First-principles data

bilayer of GaSe-type Ga2SeTe (Se-Ga-Ga-Te from the bottom) sliding from AbbA BaaB to AbbA CbbC stacking, sites lettered from the bottom, anions in capitals / DFT (LDA) (remark: not checked against measurements) / fixed lattice constant (a = a_monolayer) 3.865 angstrom / Δ(V_vac,top − V_vac,bottom) -38.2 mV / switchable 2D polarization (half the absolute change in out-of-plane dipole moment per unit area) 0.169 pC/m / barrier to slide out of AbbA CbbC stacking 19.10 meV per unit cell / sliding barrier per area (out of AbbA CbbC stacking) 1.476 meV/Å² / sliding barrier out of AbbA BaaB stacking 16.47 meV per unit cell
the reaction MoO2(acac)2* → MoO2(acac)* + acac* on Mo(110) precovered with 4.6 H per nm², 1.75 nm² cell, acac: acetylacetonate / harmonic transition-state theory on r2SCAN+rVV10//rev-vdW-DF2 (remark: the same calculation in rev-vdW-DF2 missed its lab check on clean surfaces' barriers; the barrier may be too high, as the path starts above the reactants' lowest state; only an estimate, as no saddle converged; may be too fast, as any rise to the separated fragments isn't counted; further bonds break past the saddle) / log10 of the reactive sticking probability at 300 °C, assuming no blocking by the layer 0.0